First-principles data

| crystal | space group | system | method | result |
|---|---|---|---|---|
| orthorhombic ScCoSn | Fmmm | - | PBE | unit cell dimension a 5.490 Å; b-axis lattice constant 8.630 Å; c-axis length 9.128 Å |
| cubic Nb3Au | Pm-3n | Cu_Au defect, 1 out of 8 | PBE | unit cell dimension a 5.218 Å; ⟨d⟩ from the doped site to its 12 NNs 2.857 Å; atomic volume change ΔΩ/Ω0 -0.762 % |
| Ge3Si5 | Pmm2 | under +1.5% of biaxial strain in the (001) plane | PBEsol | unit cell dimension a 3.969 Å; b-axis lattice constant 7.935 Å; c-axis length 5.458 Å |
| MoPt2-type VNi2 | - | Nb_V defect, biaxial ε∥ = -0.5% on (100), 11.1% Nb | PBEsol | unit cell dimension a 2.538 Å; b-axis lattice constant 3.503 Å; c-axis length 7.466 Å; ⟨d⟩ from the doped site to its 12 NNs 2.541 Å; atomic volume change ΔΩ/Ω0 1.255 % |